When YPt3P (space group I4mm) is calculated with r2SCAN meta-GGA, the average volume per atom is 17.3 Å³ per atom.
When La6Ga2NF (space group Fm-3m) is calculated with r2SCAN+rVV10, the lightness (L*) is 82, the a* value is 2, the CIELAB yellow-blue coordinate b* is 2 and the C* (CIELAB color) is 3.
When Ac2MnIrO8 (space group P-1) is calculated with r2SCAN+U, the hole mass along the b-axis is 0.75 m_0 and the effective hole mass 18° away from the [101] direction is 22 m_0.
When C16H12Cl4N2O2 (space group C2/c) is calculated with HSE06 hybrid DFT, the computed E_g is 2.49 eV.
When K3LuF6 (space group C2/m) is calculated with r2SCAN meta-GGA, the E_form is -3.55 eV atom⁻¹.
We ran r2SCAN+rVV10 on C2H5FeN2O3S (space group C2/c) and found that its valence-band separation E_v1 − E_v2 within the VBM spin channel is 0.00 eV.
We ran r2SCAN meta-GGA on Ca2YPt3 (space group Cmmm) and found that its N_3d(E_F) of Ca in states/(eV·Ca atom) is 0.29, its N_4d(E_F) of Y in states/(eV·Y atom) is 0.60 and its N_5d(E_F) of Pt in states/(eV·Pt atom) is 0.12.
When PdAg2Sn4 (space group C2/m) is calculated with r2SCAN meta-GGA, the computed E_g is 0.00 eV.